Computed values

Compound, Symmetry, Case, Method, Shear modulus [GPa], Young's modulus [GPa], expt.
B6CrVW2, Amm2, no spin, r²SCAN, 201, 499, -
TiNi2Be, Fm-3m, -, r²SCAN, 55, 149, -
P2S6Tl2, Immm, -, r²SCAN+rVV10, 12, 31, -
BaF6Ni, R-3m, -, r²SCAN, 25, 66, -
MgZn3O4, Cm, -, r²SCAN, 44, 120, -
C2CoP2W4, P-4m2, -, r²SCAN, 140, 363, -
2H-WS2, P63/mmc, -, r²SCAN, 32, 77, WS2 (P63/mmc): Young's modulus = 302.4 GPa (monolayer)
HfO6ScTa, P42nm, -, r²SCAN+rVV10, 105, 272, -
O3U, Pm-3m, -, r²SCAN+U, 67, 176, -
CoO6V3, P1, -, r²SCAN+U, 85, 222, -
FMo3O5, Pmn21, -, GGA-PBE, 115, 295, -
TiMo3N3, Pm-3m, -, r²SCAN, 166.6, 428, -
O5Pb2Te, C2/c, -, r²SCAN, 35, 92, -
CsI3Si, R3m, -, r²SCAN, 7, 17, -
OTeTh, P4/nmm, -, r²SCAN, 29, 68, -
NaNdS2, R-3m, -, r²SCAN, 29, 72, -